DFT results

HISS predicts that interstitial O in amorphous InGaZnO4 (cooling rate of 270 × 10¹² K/s) (at a site where it rests at charge 0 as a peroxide ion, with O bonded to Zn at 1.91 Å, Ga at 2.05 Å, and O bonded to Ga at 1.98 Å, Zn at 1.99 Å) (remark: a learned potential made the glass; not checked against measurements, and a related check on crystals missed; a single hole may be bound too weakly; one site in one model) has an effective correlation energy U of 0.08 eV.